We ran PW6B95-D3(BJ)//ωB97X-D3(BJ) on the protolysis reaction TaCl5(g) + CH3C(O)OH(g) → Ta(CH3C(O)O)Cl4(g) + HCl(g) (remark: the same calculation in ωB97M-V missed its lab check on activation energies; part of the path wasn't followed, so the barrier may be higher) and found that its activation enthalpy ΔH‡ at 298 K for the singlet pathway from isolated reactants is -5.1 kJ/mol.

When the gas-phase oxidative addition Pt(CH3)2(cod) + CH3CH2I → Pt(C2H5)(CH3)2(cod)I (cod: 1,5-cyclooctadiene) is calculated with ωB97X-D3(BJ), the C–I distance in the product (broken bond) is 3.26 Å, the Mayer bond index for the cleaved C-I bond in the product is 0.00, the d(Pt–C) of the new bond in the product is 2.06 Å, the Mayer's bond order for the new platinum-carbon bond in the reaction product is 0.92, the d(Pt–I) of the new bond in the product is 2.73 Å and the Mayer's bond order for the new platinum-iodine bond in the reaction product is 0.74.

We ran ωB97M-V/C-PCM//B3LYP-D4 on the aqueous cleavage of the Si-N bond of Si(NH2)3-NH2 (a cluster model of silicon nitride) by water (4 further explicit waters, in pure water, associative path) (remark: this method missed its lab check; the change with temperature is unreliable; ωB97M-V's Si-N barriers are far below those from measured etch rates) and found that its log10 of the Eyring rate constant per bond (s⁻¹) in pure water at 80 °C is -1.1 and its log10 of the Eyring rate constant per bond (s⁻¹) in pure water at 160 °C is -0.3.

When BeO (P63mc) (wurtzite structure, in tension along [2-1-10], other stresses relaxed) is calculated with r2SCAN meta-GGA (remark: past the first instability in r2SCAN), the ε_trans along [0001] at ε_axial = +22.5% is -3.6 %, the ε_trans along [0001] at ε_axial = +25% is -4.0 %, the ε_trans along [0001] at ε_axial = +27.5% is -4.3 %, the ε_trans along [0001] at ε_axial = +30% is -4.7 % and the ε_trans along [0001] at ε_axial = +32.5% is -5.1 %.

We ran r2SCAN with HSE06 band edges on interstitial Pd in HfZrO4 (P21) (an ordered alloy) (remark: a lower state may be missing; such peaks were too low in GaN) and found that its peak photon energy emitted if electron capture by the +1 charge state is radiative is 1.60 eV.

When a Si atom (bonded to 1 H at 1.52 Å and 4 O at 1.70 to 1.72 Å; bonded to the added H; 5.4 Å into the amorphous SiO2 from the interface) at interstitial H (charge -1; 5.1 Å into the amorphous SiO2 from the interface) in a stack of SiO2-covered Si(001) strained by 1.5% in biaxial compression is calculated with r2SCAN ΔSCF on HSE06 geometries (remark: atoms' shifts narrowly missed their lab check; one small model of the interface; the frozen core made Si's shifts 12% too large in test molecules), the Si 2p binding energy shift with respect to the same atom without the defect is -2.19 eV.

When an In atom (bonded to 6 O; 3.69 Å from the defect) at interstitial H (charge +1; as a hydroxyl; nearest metals Ga at 2.5 Å, In at 2.5 Å, In at 2.6 Å, In at 2.6 Å and In at 3.1 Å) in amorphous InGaO_x (In/Ga = 3/1) is calculated with LAK on r2SCAN geometries (remark: such values missed their lab check, which had only other elements; a learned potential made the glass), the ¹¹⁵In quadrupole coupling C_Q (eQV_zz/h) is 109 MHz.

When an ordered monolayer of the phosphonic acid C4H11O3P (R-PO(OH)2 → RPO3* + H2, R = butyl) on clean (110) facet of NiAl is calculated with BEEF-vdW on rev-vdW-DF2 geometries (remark: not checked against measurements; a small difference, which magnifies errors; at one density or more, the molecules pull a cation off the surface, and may etch it), the reaction energy per additional molecule as coverage goes from 3.46 to 4.33 nm⁻² (negative if favourable) is 0.9 eV.

When an O atom (bonded to 3 Ga at 1.86 to 2.20 Å) in amorphous InGaO_x (In/Ga = 1/5) (pristine, quenched model 8) is calculated with r2SCAN with semicore states (remark: such values missed their lab check; a learned potential made the glass), the NQCC C_Q for ¹⁷O is 3.27 MHz.

We ran HISS on a Cu-on-Ti substitution in anatase TiO2 (μ_tot(q = +2) = 5 μB, μ_tot(q = +1) = 4 μB) (remark: the same atoms are lower as another defect; a lower electronic state was found; the host also self-traps holes; such values missed their lab check) and found that its vertical valence-band-to-defect transition energy, initial charge +2 is 2.27 eV.

We ran transition-state theory with Eckart tunneling on PW6B95-D3(BJ)//ωB97X-D3(BJ) on the gas-phase protolysis Ti(N(CH3)2)3Cp + HCOOH → Ti(N(CH3)2)2(HCOO)Cp + HN(CH3)2 (remark: the same calculation in ωB97M-V missed its lab check on rates; a lower saddle may exist; overstated, as the saddle lies below the reactants) and found that its log₁₀ of the rate coefficient in cm³ molecule⁻¹ s⁻¹ at 100 °C in the high-pressure limit is -10.0, its log₁₀ of the rate coefficient in cm³ molecule⁻¹ s⁻¹ at 200 °C in the high-pressure limit is -11.2, its log₁₀ of the rate coefficient in cm³ molecule⁻¹ s⁻¹ at 300 °C in the high-pressure limit is -12.1 and its log₁₀ of the rate coefficient in cm³ molecule⁻¹ s⁻¹ at 400 °C in the high-pressure limit is -12.7.

We ran ωB97M-V/C-PCM//B3LYP-D4 on the aqueous cleavage of the Si-Si bond of SiF-Si across the dimer of a nine-atom cage cut from Si(100) and capped with H (a cluster model of silicon) by water (neat H₂O, associative path, 3 added explicit H₂O) (remark: this method missed its lab check) and found that its free energy of the pre-reaction complex with respect to the isolated reactants at 25 °C is 29.9 kJ/mol, its Gibbs energy of activation for TS1 measured from the separated reactants (Si-O formation and H transfer, 25 °C) is 87.4 kJ/mol, its free-energy difference at 25 °C (first intermediate, an adduct, minus separated reactants) is 74.4 kJ/mol, its Gibbs free energy ΔG at 25 °C of the second transition state, in which the Si–Si bond breaks, referenced to infinitely separated reactants is 78.9 kJ/mol, its relative Gibbs energy ΔG of INT2 (bond cleaved, incoming group bound to the central atom, 25 °C, separated reactants as zero) is 73.0 kJ/mol and its ΔG(TS3, 2 H transfers) vs. separated reactants at 25 °C is 76.1 kJ/mol.